Simulation summary

compound, symmetry, system, method, vacuum work function [eV], measured
orthorhombic Gd2CrNiSi4, Pmmn, (103) surface plane, DFT (r2SCAN), 3.54, -
tetragonal Y2CoN2, I4/mmm, (110) surface plane, DFT (PBEsol), 2.94, -
tetragonal Mn2Ni4Al3, I4/mmm, (107) surface plane, DFT (r2SCAN), 4.41, -
orthorhombic Zr4PtGa3, Amm2, (210) surface plane, DFT (r2SCAN), 4.31, -
TiNb3VTe2Se6, P63/mmc, (10-12) surface, DFT (PBEsol), 4.63, -
W2Al4Si, P2/m, (11-1) surface, DFT (r2SCAN), 4.25, -
rhombohedral Fe8Si, R-3, (01-12) surface plane, DFT (r2SCAN), 4.11, -
L21 Fe2VSi, -, (211) surface plane, DFT (r2SCAN), 4.12, -
Sc3Co4Pd2In3, P-3m1, (01-14) surface, DFT (r2SCAN), 4.16, -
rhombohedral Ti4Mo2Fe7, R-3m, (10-17) surface plane, DFT (r2SCAN), 3.81, -
hexagonal Li2NiMo3N6, P6_322, (11-24) surface plane, DFT (r2SCAN), 4.99, -
Fe3Ni, P4/mmm, (221) surface, DFT (r2SCAN), 4.18, -
Cr3Mn2, P-421m, (110) surface, r2SCAN+rVV10, 4.34, -
monoclinic cobalt monosilicide (CoSi), P2_1/c, "(10-4) surface plane, spin polarization neglected", DFT (r2SCAN), 4.89, CoSi (P213): work function 4.87 eV (polycrystal)
Fe4CoB3, I4/mcm, "(001) surface, another cut", DFT (PBEsol), 5.14, -
orthorhombic Cs2MgAu4, Pnma, (011) surface plane, DFT (r2SCAN), 2.91, -